Computed values

We ran r²SCAN+rVV10 on C11H20AuClN2 (C2/c) and found that its Au quadrupolar coupling constant C_Q (absolute value) is 882 MHz and its highest Au NQR frequency is 441 MHz.
When interstitial O in Y2SiO5 (P21/c) (in the growth that favours it most) is calculated with r²SCAN with HSE06 band edges (remark: further charges may be stable), the E_f(q = +2, E_F = E_VBM) is 0.76 eV.
When an oxygen vacancy defect (v_O) in Ba5Re3O15Cl (P6_3cm) (Wyckoff 12d, x = 0.13, y = 0.39, z = 0.94, optimal growth conditions for forming this defect) is calculated with r²SCAN with HSE06 band edges (remark: further charges may be stable), the E_form (E_F at midgap) is -1.02 eV.
When Si0.875Ge0.125/Si0.875Sn0.125 on Ge(001) is calculated with HSE06 with spin–orbit coupling (remark: the electron barrier from the first layer into the second missed its lab check), the barrier height for electrons going from Si0.875Ge0.125 to Si0.875Sn0.125 is 0.221 eV, the barrier height for holes going from Si0.875Ge0.125 to Si0.875Sn0.125 is 0.000 eV and the computed energy gap of Si0.875Sn0.125 is 0.733 eV.